DFT results

Calculations on TiSi [Cmmm] with optB88-vdW (remark: without LO-TO splitting) yield a highest Γ-point phonon frequency of 349 cm-1.
With CHGNet 0.3.0 (machine-learned potential), we obtain for FeCoB$_2$ [Pmn2$_1$] (uniaxial strain ∥ [010]: -3%) an atomic volume of 8 Å³/atom.
With r2SCAN, we obtain for Ga2NP [P3m1] (+1.2% uniaxial strain along [0001]) (remark: without LO-TO splitting) a highest Γ-point phonon frequency of 565 cm-1.
Calculations on Hf$_3$ZrN$_2$ [Amm2] (-3% equibiaxial strain in (001)) with PBE (remark: doubtful) yield a strain-induced change in total energy of 40.08 meV atom⁻¹.
With PBE, we obtain for a two-dimensional crystal of Zr$_3$S$_4$Se$_2$ an electron affinity of 5.2 eV.
With PBE+D4, we obtain for Al$_3$PAs$_2$ [Imm2] a reciprocal of the direction-averaged inverse hole effective mass of 0.267 m0.
With PBEsol, we obtain for InAlN2 [P3m1] (+1.5% uniaxial strain along [1-100]) (remark: doubtful) a one-third of the trace of the high-frequency dielectric tensor of 6.425 and a long-wavelength refractive index n$_∞$ averaged over polarisation directions of 2.535.
Calculations on Mg$_4$SnGeSi$_2$N$_8$ [P1] (uniaxial strain ∥ [100]: +0.75%) with PBE yield a length of lattice vector a of 5.204 Å, a length of lattice vector b of 5.537 Å, a unit cell dimension c of 6.652 Å, a volumetric mass density of 3.958 g/cm3, a mean nearest-neighbor separation of 1.880 Å and a shortest bond length from Sn to its first coordination sphere of 2.034 Å.